| formula | symmetry | case | method | result |
|---|---|---|---|---|
| Np2Te5 | P42/nmc | - | r2SCAN meta-GGA | atomic volume 30 Å^3/atom |
| C14H10N4O4 | P-1 | under 0.5 GPa | HSE06+D3 | maximum first-shell bond length around hydrogen 1.082 Å; relative volume change -3.990 % |
| ZnBr2 | I-42d | - | GW (G0W0@r2SCAN) | calculated Eg (direct) 5.678 eV |
| Sc4P3S | Cmmm | +1.6% biaxial strain in the (100) plane | r2SCAN+D3(BJ)-ATM | calculated bandgap 0.0 eV |
| TlPb2F5 | I4/mmm | - | rev-vdW-DF2 | atomic volume 19 Å^3/atom |
| Ti2Cr | I4/mmm | - | r2SCAN meta-GGA | formation energy from the elements 0.2 eV per atom |
| Ca2SmIr | Cmcm | - | HSE03 | electronic density of states near the Fermi level (within about 0.2 eV) 0.549 states/eV per atom; near-EF spin polarization 16.52 %; maximum local spin moment 5.849 μB |
| K2Pd2CoS4 | Fmmm | FM spin arrangement | WC | electronic density of states near the Fermi level (within about 0.4 eV) 0.283 states/eV per atom; near-EF spin polarization -78.19 %; maximum local spin moment 0.934 μB |